Calculated properties

Calculations on Ba2MgAg2 (space group P4/mbm) with DFT-r2SCAN yield a mean Bader charge (Ba) of 1.12 e, a mean Bader charge (Mg) of 0.10 e and a mean Bader charge (Ag) of -1.17 e.
With r2SCAN+U, we obtain for Tl2HgNpBr8 (space group P2/m, No. 10) a mean Bader charge (Tl) of 0.74 e, a mean Bader charge (Hg) of 0.73 e, a mean Bader charge (Np) of 2.18 e and a mean Bader charge (Br) of -0.55 e.